Calculated properties

formula, space group, method, remark, θD from elastic constants [K]
TiCoPtZn, F-43m, GAM, not the ground state, 361.2